First-principles data

rev-vdW-DF2 gives an ordered monolayer of the thiol C11H25NS (R-SH → RS* + ½ H2, R = 11-aminoundecyl) on unmodified copper (100) (packing density 5.26 molecules/nm², 2 per supercell) (remark: this kind of calculation missed its lab check; without the metal adatoms that real thiolates bind) a monolayer thickness (top atom of the uncoated surface to top atom of the molecules, excluding H) of 15.0 angstrom. rev-vdW-DF2 gives an ordered monolayer of the thiol C11H22S (R-SH → RS* + H*, R = undec-10-enyl, H* on a surface anion) on uncoated GaN(10-10) substrate (packing density 2.43 molecules/nm², 2 per supercell) (remark: this kind of calculation missed its lab check) a monolayer thickness (top atom of the uncoated surface to top atom of the molecules, excluding H) of 8.1 angstrom. rev-vdW-DF2 gives an ordered monolayer of the alcohol C8H18O (R-OH → RO* + H*, R = octyl, H* on a surface anion) on rutile TiO2, clean (110) surface (packing density 2.61 molecules/nm², 1 per supercell) (remark: this kind of calculation missed its lab check; sensitive to the slab's thickness) a monolayer thickness (top atom of the uncoated surface to top atom of the molecules, excluding H) of 5.6 angstrom. rev-vdW-DF2 gives an ordered monolayer of the carboxylic acid C11H5F17O2 (R-COOH → RCOO* + H*, R = 1H,1H,2H,2H-perfluorodecyl, H* on a surface anion) on bare tetragonal SrTiO3(001), SrO-ended (packing density 1.65 molecules/nm², 1 per supercell) (remark: this kind of calculation missed its lab check) a monolayer thickness (top atom of the uncoated surface to top atom of the molecules, excluding H) of 8.6 angstrom. rev-vdW-DF2 gives an ordered monolayer of the thiol C12H26S (R-SH → RS* + ½ H2, R = dodecyl) on bare CoSi2(111), ending in a Si-Co-Si trilayer (5.47 molecules per nm², 2 per cell) (remark: this kind of calculation missed its lab check) a monolayer thickness (top atom of the uncoated surface to top atom of the molecules, excluding H) of 16.8 angstrom. rev-vdW-DF2 gives an ordered monolayer of the alkyne C8H6 (R-C≡CH → RCC* + ½ H2, R = phenyl) on unmodified silver (111) (packing density 3.97 molecules/nm², 2 per supercell) (remark: this kind of calculation missed its lab check) a monolayer thickness (top atom of the uncoated surface to top atom of the molecules, excluding H) of 5.8 angstrom. rev-vdW-DF2 predicts that an ordered monolayer of the amine C6H7N (R-NH2 → RNH2*, R = phenyl) on clean monoclinic ZrO2(-111) (packing density 2.25 molecules/nm², 1 per supercell) (remark: this kind of calculation missed its lab check) has a monolayer thickness (top atom of the uncoated surface to top atom of the molecules, excluding H) of 3.1 angstrom. rev-vdW-DF2 predicts that an ordered monolayer of the phosphonic acid C8H19O3P (R-PO(OH)2 → RPO3H* + H*, R = octyl, H* on a surface anion) on pristine α-Al2O3(1-102) (packing density 4.11 molecules/nm², 1 per supercell) (remark: this kind of calculation missed its lab check) has a monolayer thickness (top atom of the uncoated surface to top atom of the molecules, excluding H) of 10.0 angstrom. rev-vdW-DF2 gives an ordered monolayer of the phosphonic acid C12H27O3P (R-PO(OH)2 → RPO3* + H2, R = dodecyl) on bare Ni(111) (3.21 molecules per nm², 1 per cell) (remark: this kind of calculation missed its lab check) a monolayer thickness (top atom of the uncoated surface to top atom of the molecules, excluding H) of 11.5 angstrom. rev-vdW-DF2 gives an ordered monolayer of the alkyne C14H26 (R-C≡CH → RCC* + ½ H2, R = dodecyl) on bare RuAl(110) (3.99 molecules per nm², 1 per cell) (remark: this kind of calculation missed its lab check; r2SCAN+rVV10's magnetism here may be an artefact) a monolayer thickness (top atom of the uncoated surface to top atom of the molecules, excluding H) of 12.7 angstrom. rev-vdW-DF2 predicts that an ordered monolayer of the phosphonic acid C8H19O3P (R-PO(OH)2 → RPO3H* + ½ H2, R = octyl) on unmodified platinum (111) (packing density 5 molecules/nm², 1 per supercell) (remark: this kind of calculation missed its lab check; includes a rearrangement of the surface) has a monolayer thickness (top atom of the uncoated surface to top atom of the molecules, excluding H) of 11.9 angstrom. rev-vdW-DF2 predicts that an ordered monolayer of the sulfonic acid C4H10O3S (R-SO3H → RSO3* + ½ H2, R = butyl) on unmodified gold (111) (packing density 4.58 molecules/nm², 1 per supercell) (remark: this kind of calculation missed its lab check; without the herringbone reconstruction) has a monolayer thickness (top atom of the uncoated surface to top atom of the molecules, excluding H) of 7.2 angstrom. rev-vdW-DF2 predicts that an ordered monolayer of the phosphonic acid C4H11O3P (R-PO(OH)2 → RPO3H* + H*, R = butyl, H* on a surface anion) on bare rutile SnO2(110) (4.66 molecules per nm², 2 per cell) (remark: this kind of calculation missed its lab check; sensitive to the slab's thickness; not every molecule is bonded to the surface; protons moved, so the layer isn't quite the equation's product) has a monolayer thickness (top atom of the uncoated surface to top atom of the molecules, excluding H) of 6.8 angstrom. rev-vdW-DF2 gives an ordered monolayer of the alkyne C8H6 (R-C≡CH → RCC* + ½ H2, R = phenyl) on unmodified tantalum (110) (packing density 3.72 molecules/nm², 2 per supercell) (remark: this kind of calculation missed its lab check) a monolayer thickness (top atom of the uncoated surface to top atom of the molecules, excluding H) of 5.5 angstrom. rev-vdW-DF2 gives an ordered monolayer of the carboxylic acid C5H10O2 (R-COOH → RCOO* + H*, R = butyl, H* on a surface anion) on uncoated RuO2(110) substrate (packing density 3.4 molecules/nm², 2 per supercell) (remark: this kind of calculation missed its lab check; r2SCAN+rVV10's magnetism here may be an artefact; without spin, though the layer may be magnetic) a monolayer thickness (top atom of the uncoated surface to top atom of the molecules, excluding H) of 3.9 angstrom. rev-vdW-DF2 predicts that an ordered monolayer of the carboxylic acid C9H18O2 (R-COOH → RCOO* + ½ H2, R = octyl) on unmodified ruthenium (10-10) (packing density 4.36 molecules/nm², 1 per supercell) (remark: this kind of calculation missed its lab check) has a monolayer thickness (top atom of the uncoated surface to top atom of the molecules, excluding H) of 10.5 angstrom. rev-vdW-DF2 gives an ordered monolayer of the carboxylic acid C5H10O2 (R-COOH → RCOO* + ½ H2, R = butyl) on uncoated TiC(100) substrate (packing density 4.29 molecules/nm², 2 per supercell) (remark: this kind of calculation missed its lab check) a monolayer thickness (top atom of the uncoated surface to top atom of the molecules, excluding H) of 6.3 angstrom. rev-vdW-DF2 gives an ordered monolayer of the amine C4H11N (R-NH2 → RNH2*, R = butyl) on bare WC(0001), ending in W (packing density 4.55 molecules/nm², 1 per supercell) (remark: this kind of calculation missed its lab check) a monolayer thickness (top atom of the uncoated surface to top atom of the molecules, excluding H) of 6.9 angstrom. rev-vdW-DF2 gives an ordered monolayer of the thiol C2H6S (R-SH → RS* + H*, R = ethyl, H* on a surface anion) on uncovered (10-10) surface of hexagonal wurtzite-type ZnO (packing density 3.98 molecules/nm², 2 per supercell) (remark: this kind of calculation missed its lab check) a monolayer thickness (top atom of the uncoated surface to top atom of the molecules, excluding H) of 3.7 angstrom. rev-vdW-DF2 gives an ordered monolayer of the amine C8H19N (R-NH2 → RNH2*, R = octyl) on unmodified rhenium (0001) (packing density 3.81 molecules/nm², 1 per supercell) (remark: this kind of calculation missed its lab check) a monolayer thickness (top atom of the uncoated surface to top atom of the molecules, excluding H) of 8.9 angstrom. rev-vdW-DF2 gives an ordered monolayer of the phosphonic acid C10H6F17O3P (R-PO(OH)2 → RPO3H* + H*, R = 1H,1H,2H,2H-perfluorodecyl, H* on a surface anion) on uncoated AlN(10-10) substrate (packing density 2.59 molecules/nm², 2 per supercell) (remark: this kind of calculation missed its lab check; protons moved, so the layer isn't quite the equation's product) a monolayer thickness (top atom of the uncoated surface to top atom of the molecules, excluding H) of 12.3 angstrom. rev-vdW-DF2 gives an ordered monolayer of the phosphonic acid C12H24F3O3P (R-PO(OH)2 → RPO3H* + ½ H2, R = 12,12,12-trifluorododecyl) on uncoated TiN(100) substrate (packing density 4.48 molecules/nm², 2 per supercell) (remark: this kind of calculation missed its lab check) a monolayer thickness (top atom of the uncoated surface to top atom of the molecules, excluding H) of 16.3 angstrom. rev-vdW-DF2 predicts that an ordered monolayer of the phosphonic acid C6H6F9O3P (R-PO(OH)2 → RPO3H* + H*, R = 1H,1H,2H,2H-perfluorohexyl, H* on a surface anion) on bare monoclinic HfO2(001) (3.79 molecules per nm², 1 per cell) (remark: this kind of calculation missed its lab check) has a monolayer thickness (top atom of the uncoated surface to top atom of the molecules, excluding H) of 9.6 angstrom. rev-vdW-DF2 gives an ordered monolayer of the carboxylic acid C13H26O2 (R-COOH → RCOO* + ½ H2, R = dodecyl) on clean θ-TaN(0001) (Ta-terminated) (packing density 3.84 molecules/nm², 2 per supercell) (remark: this kind of calculation missed its lab check; a carboxylate has bent over, and binds through its carbon too) a monolayer thickness (top atom of the uncoated surface to top atom of the molecules, excluding H) of 12.5 angstrom. rev-vdW-DF2 gives an ordered monolayer of the phosphonic acid C12H27O3P (R-PO(OH)2 → RPO3H* + ½ H2, R = dodecyl) on bare β-Mo2N(001) (packing density 3.69 molecules/nm², 2 per supercell) (remark: this kind of calculation missed its lab check; r2SCAN+rVV10's magnetism here may be an artefact; protons moved, so the layer isn't quite the equation's product) a monolayer thickness (top atom of the uncoated surface to top atom of the molecules, excluding H) of 13.4 angstrom. rev-vdW-DF2 predicts that an ordered monolayer of the phosphonic acid C6H2F5O3P (R-PO(OH)2 → RPO3H* + ½ H2, R = pentafluorophenyl) on unmodified tungsten (110) (packing density 3.54 molecules/nm², 2 per supercell) (remark: this kind of calculation missed its lab check) has a monolayer thickness (top atom of the uncoated surface to top atom of the molecules, excluding H) of 8.7 angstrom. rev-vdW-DF2 predicts that an ordered monolayer of the carboxylic acid C8H8O2 (R-COOH → RCOO* + ½ H2, R = benzyl) on unmodified iridium (111) (packing density 4.49 molecules/nm², 2 per supercell) (remark: this kind of calculation missed its lab check) has a monolayer thickness (top atom of the uncoated surface to top atom of the molecules, excluding H) of 7.0 angstrom. rev-vdW-DF2 gives an ordered monolayer of the carboxylic acid C11H5F17O2 (R-COOH → RCOO* + H*, R = 1H,1H,2H,2H-perfluorodecyl, H* on a surface anion) on rutile GeO2, clean (110) surface (packing density 2.8 molecules/nm², 1 per supercell) (remark: this kind of calculation missed its lab check; sensitive to the slab's thickness) a monolayer thickness (top atom of the uncoated surface to top atom of the molecules, excluding H) of 11.0 angstrom. rev-vdW-DF2 predicts that an ordered monolayer of the carboxylic acid C9H18O2 (R-COOH → RCOO* + ½ H2, R = octyl) on bare Rh(111) (4.02 molecules per nm², 1 per cell) (remark: this kind of calculation missed its lab check) has a monolayer thickness (top atom of the uncoated surface to top atom of the molecules, excluding H) of 10.0 angstrom. rev-vdW-DF2 gives an ordered monolayer of the phosphonic acid C12H27O3P (R-PO(OH)2 → RPO3H* + H*, R = dodecyl, H* on a surface anion) on clean hexagonal La2O3(0001) (packing density 3.74 molecules/nm², 2 per supercell) (remark: this kind of calculation missed its lab check; protons moved, so the layer isn't quite the equation's product; includes a rearrangement of the surface) a monolayer thickness (top atom of the uncoated surface to top atom of the molecules, excluding H) of 12.7 angstrom.